DFT results

[r²SCAN+rVV10] trigonal SiO2 (10-10) covered by Pb2O3 (10-2): shortest distance across = 1.63 Å
[r²SCAN+rVV10] PbF2 (111) covered by hexagonal Co (0001): shortest distance across = 2.07 Å, interface dipole = 1.05 eV
[r²SCAN+rVV10] InF3 (10-14) covered by TiSi2 (021) (Cmcm): shortest distance across = 1.66 Å, interface dipole = -0.980 eV
[r²SCAN+rVV10] IrSb3 (110) covered by NbAs (101): shortest distance across = 2.43 Å
[r²SCAN+rVV10] tetragonal ZrO2 (101) covered by CoSi (111), lattice match 2: shortest distance across = 1.89 Å, interface dipole = 0.516 eV
[r²SCAN+rVV10] CaO (100) covered by Au (111): shortest distance across = 3.06 Å, interface dipole = 1.63 eV
[r²SCAN+rVV10] BeTe (110) covered by LaPt2 (110): shortest distance across = 2.18 Å, interface dipole = -0.908 eV
[r²SCAN+rVV10] SrSe (100) covered by Nb5N6 (0001): shortest distance across = 2.59 Å, interface dipole = 1.41 eV
[r²SCAN+rVV10] Na2Te (111) covered by Al (111): shortest distance across = 2.94 Å, interface dipole = 1.18 eV
[r²SCAN+rVV10] NaBr (100) covered by FePt (001): shortest distance across = 2.85 Å, interface dipole = 1.08 eV
[r²SCAN+rVV10] rhombohedral Al2O3 (11-23) covered by K (100): shortest distance across = 2.48 Å, interface dipole = -1.31 eV
[r²SCAN+rVV10] Ba2SnO4 (001) covered by FeAl3Si2 (001): shortest distance across = 1.81 Å, interface dipole = 4.11 eV
[r²SCAN+rVV10] HgF2 (111) covered by ZrTe2 (0001): shortest distance across = 3.16 Å, interface dipole = -1.49 eV
[r²SCAN+rVV10] BaSnO3 (100) covered by Pt3Ge (101): shortest distance across = 1.87 Å, interface dipole = 0.822 eV
[r²SCAN+rVV10] InF3 (10-11) covered by ScPt (110): shortest distance across = 1.96 Å, interface dipole = -2.81 eV
[r²SCAN+rVV10] Sr3Ti2O7 (001) covered by cubic TaN (100): shortest distance across = 2.09 Å, interface dipole = 1.77 eV
[r²SCAN+rVV10] hexagonal GaN (0001)A covered by Ho (0001), lattice match 2: shortest distance across = 2.11 Å, interface dipole = -2.32 eV
[r²SCAN+rVV10] KH (100) covered by NbSe2 (0001): shortest distance across = 3.32 Å, interface dipole = 1.88 eV
[r²SCAN+rVV10] Y2SiO5 (11-1) covered by Co2MnSi (211): shortest distance across = 1.97 Å, interface dipole = 1.46 eV